compound  space group  case  theory  remark  result
TaZr$_{4}$C$_{5}$  I4/mmm  -1.6% uniaxial strain along [100]  SevenNet-0 (machine-learned potential)  -  energy relative to the unstrained structure 3.438 meV atom⁻¹; stress along the uniaxial loading direction (positive for tension) -5.396 GPa
Nb$_{2}$Sr$_{3}$S$_{7}$  C2/m  at 2 GPa  r2SCAN  doubtful  density of states within about 0.4 eV of the Fermi energy 0.260 states/eV per atom
BaIr2B2  I4/mmm  -  PBEsol  -  density of states within about 0.2 eV of the Fermi energy 0.254 states/eV per atom; direction-averaged Drude plasma frequency 3.330 eV; free-carrier plasma energy in the ab plane 3.584 eV; c-axis Drude plasma frequency 2.755 eV; (ρλ)_avg over directions 25.14 10⁻¹⁶ Ω m²; ρλ perpendicular to the c-axis 21.65 10⁻¹⁶ Ω m²
Ni$_{2}$CoRuSi$_{8}$  R$\bar{3}$m  +2.4% biaxial strain in the (11-20) plane  MACE-MPA-0 (machine-learned potential)  -  cell volume per atom 14 Å³/atom